hydroxylated monoclinic HfO2(-111), with 2.3 terminal OH and 2.3 bridging OH per nm², then modified (OH replaced by Cl: 3.1 per nm²), recoil ejection of Cl from the surface, individual trajectory of chlorine recoiling perpendicularly outward from 0.28 Å below the slab's highest atom, initial kinetic energy 6.889 eV, 2 Cl–Hf bonds to the surface, 0 K, 1.31 nm² cell | r²SCAN molecular dynamics (remark: the fragment may still share charge with the slab where its flight was stopped) | instantaneous Ek of Cl in the surface-normal direction at 80.75 fs 1.93 eV
HCl-modified H-Si(111) (originally one H on each top Si, 0.9 HCl/nm² added), recoil ejection of Cl from the surface, Cl atom 0.15 Å below the topmost atom, with 1 Cl-Si bond to the surface, 4.902 eV recoil along the outward surface normal, 1.15 nm² cell, 0 K, single trajectory | r²SCAN molecular dynamics | instantaneous Ek of Cl in the surface-normal direction at 10.28 fs 3.95 eV | instantaneous Ek of Cl in the surface-normal direction at 22.81 fs 2.65 eV | instantaneous Ek of Cl in the surface-normal direction at 38.21 fs 1.63 eV | instantaneous Ek of Cl in the surface-normal direction at 55.81 fs 1.01 eV | instantaneous Ek of Cl in the surface-normal direction at 80.01 fs 0.71 eV
initially clean Ru(0001) with 7.9 Cl atoms added per nm², recoil ejection of Cl from the surface, outermost surface Cl, 3-fold coordinated to Ru, one run after a 3.513 eV kick straight out along the normal, lateral cell area 0.76 nm², 0 K | r²SCAN molecular dynamics | instantaneous Ek of Cl in the surface-normal direction at 13.79 fs 2.74 eV | instantaneous Ek of Cl in the surface-normal direction at 26.2 fs 1.97 eV | instantaneous Ek of Cl in the surface-normal direction at 44.26 fs 1.26 eV | instantaneous Ek of Cl in the surface-normal direction at 66.78 fs 0.81 eV | instantaneous Ek of Cl in the surface-normal direction at 88.73 fs 0.63 eV